First-principles data

With r2SCAN+rVV10, we obtain for La4N2Te2S (C2/m) a La 5d orbital occupancy per atom of 1.7, a centre of gravity of the occupied La 5d states with respect to the top of the valence band of -2.45 eV, a La 4f orbital occupancy per atom of 0.2, a centre of gravity of the occupied La 4f states with respect to the top of the valence band of -1.34 eV, a N 2p orbital occupancy per atom of 3.8 and a centre of gravity of the occupied N 2p states with respect to the top of the valence band of -1.49 eV.
Calculations on Pd6Zn (R-3m) with r²SCAN yield a Pd 4d orbital occupancy per atom of 9.4, a mean energy of the filled palladium 4d states measured from the Fermi level of -2.40 eV, a Zn 3d orbital occupancy per atom of 10 and a mean energy of the filled zinc 3d states measured from the Fermi level of -6.86 eV.
With r2SCAN+U, we obtain for Tl3Zn2NiF9 (P-3m1) a Tl 6s orbital occupancy per atom of 1.9, a centre of gravity of the occupied Tl 6s states with respect to the top of the valence band of -1.85 eV, a Tl 6p orbital occupancy per atom of 0.5, a centre of gravity of the occupied Tl 6p states with respect to the top of the valence band of -3.62 eV, a Zn 3d orbital occupancy per atom of 10 and a centre of gravity of the occupied Zn 3d states with respect to the top of the valence band of -4.14 eV.
With r²SCAN, we obtain for La2RuAuN (P4/mmm) a La 5d orbital occupancy per atom of 2.0, a mean energy of the filled lanthanum 5d states measured from the Fermi level of -2.71 eV, a La 4f orbital occupancy per atom of 0.2, a mean energy of the filled lanthanum 4f states measured from the Fermi level of -2.39 eV, a Ru 4d orbital occupancy per atom of 6.9 and a mean energy of the filled ruthenium 4d states measured from the Fermi level of -2.40 eV.
With r²SCAN, we obtain for CaNiRhP2 (I4/mmm) a Ni 3d orbital occupancy per atom of 8.8, a mean energy of the filled nickel 3d states measured from the Fermi level of -2.79 eV, a Rh 4d orbital occupancy per atom of 8.3, a mean energy of the filled rhodium 4d states measured from the Fermi level of -2.89 eV, a P 3p orbital occupancy per atom of 3.9 and a mean energy of the filled phosphorus 3p states measured from the Fermi level of -4.42 eV.
With r²SCAN, we obtain for LaScAgZn (F-43m) an Ag 4d orbital occupancy per atom of 9.7, a mean energy of the filled silver 4d states measured from the Fermi level of -5.15 eV, a Zn 3d orbital occupancy per atom of 9.9 and a mean energy of the filled zinc 3d states measured from the Fermi level of -7.17 eV.
Calculations on NiRh2Sn4 (R-3m) with r²SCAN yield a Ni 3d orbital occupancy per atom of 8.9, a mean energy of the filled nickel 3d states measured from the Fermi level of -1.78 eV, a Rh 4d orbital occupancy per atom of 8.5, a mean energy of the filled rhodium 4d states measured from the Fermi level of -2.57 eV, a Sn 5s orbital occupancy per atom of 1.4 and a mean energy of the filled tin 5s states measured from the Fermi level of -7.53 eV.
Calculations on CuTi2Se4 (C2/m) with r²SCAN yield a Cu 3d orbital occupancy per atom of 9.7, a mean energy of the filled copper 3d states measured from the Fermi level of -2.67 eV, a Ti 3d orbital occupancy per atom of 2.8, a mean energy of the filled titanium 3d states measured from the Fermi level of -2.93 eV, a Se 4p orbital occupancy per atom of 4.6 and a mean energy of the filled selenium 4p states measured from the Fermi level of -3.80 eV.
Calculations on Hf4Co2AsP (Pm) with r²SCAN yield a Hf 5d orbital occupancy per atom of 3.1, a mean energy of the filled hafnium 5d states measured from the Fermi level of -2.38 eV, a Co 3d orbital occupancy per atom of 7.9, a mean energy of the filled cobalt 3d states measured from the Fermi level of -1.84 eV, an As 4s orbital occupancy per atom of 1.5 and a mean energy of the filled arsenic 4s states measured from the Fermi level of -12.29 eV.
With r²SCAN, we obtain for La8CoRh5 (I-4) a La 5d orbital occupancy per atom of 2.1, a mean energy of the filled lanthanum 5d states measured from the Fermi level of -2.00 eV, a La 4f orbital occupancy per atom of 0.2, a mean energy of the filled lanthanum 4f states measured from the Fermi level of -1.76 eV, a Co 3d orbital occupancy per atom of 8.0 and a mean energy of the filled cobalt 3d states measured from the Fermi level of -1.11 eV.
With r²SCAN, we obtain for LaCrGa5 (P4/mmm) a Ga 4s orbital occupancy per atom of 1.2, a mean energy of the filled gallium 4s states measured from the Fermi level of -5.97 eV, a Ga 4p orbital occupancy per atom of 1.9 and a mean energy of the filled gallium 4p states measured from the Fermi level of -2.95 eV.
Calculations on Y2FeRh2Ir2B4 (Fmmm) with r²SCAN yield an Y 4d orbital occupancy per atom of 2.0, a mean energy of the filled yttrium 4d states measured from the Fermi level of -3.14 eV, a Fe 3d orbital occupancy per atom of 6.9, a mean energy of the filled iron 3d states measured from the Fermi level of -1.70 eV, a Rh 4d orbital occupancy per atom of 8.2 and a mean energy of the filled rhodium 4d states measured from the Fermi level of -3.83 eV.
With r²SCAN, we obtain for Pt4Ga3Ge (Pm) a Pt 5d orbital occupancy per atom of 8.9, a mean energy of the filled platinum 5d states measured from the Fermi level of -3.76 eV, a Ga 4s orbital occupancy per atom of 1.2, a mean energy of the filled gallium 4s states measured from the Fermi level of -6.90 eV, a Ga 4p orbital occupancy per atom of 2.1 and a mean energy of the filled gallium 4p states measured from the Fermi level of -4.06 eV.
Calculations on CaBi2O3(TeO3) (R3) with r²SCAN yield a Bi 6s orbital occupancy per atom of 1.7, a centre of gravity of the occupied Bi 6s states with respect to the top of the valence band of -8.80 eV, a Bi 6p orbital occupancy per atom of 1.4, a centre of gravity of the occupied Bi 6p states with respect to the top of the valence band of -4.02 eV, a Te 5s orbital occupancy per atom of 1.4 and a centre of gravity of the occupied Te 5s states with respect to the top of the valence band of -8.99 eV.
With r²SCAN, we obtain for IrTlPbH6 (P3m1) an Ir 5d orbital occupancy per atom of 8.0, a centre of gravity of the occupied Ir 5d states with respect to the top of the valence band of -2.10 eV, a Tl 6s orbital occupancy per atom of 1.9, a centre of gravity of the occupied Tl 6s states with respect to the top of the valence band of -3.64 eV, a Tl 6p orbital occupancy per atom of 0.9 and a centre of gravity of the occupied Tl 6p states with respect to the top of the valence band of -2.95 eV.
With r²SCAN, we obtain for NiSnGe (F-43m) a Ge 4s orbital occupancy per atom of 1.5, a mean energy of the filled germanium 4s states measured from the Fermi level of -8.77 eV, a Ge 4p orbital occupancy per atom of 2.8 and a mean energy of the filled germanium 4p states measured from the Fermi level of -4.05 eV.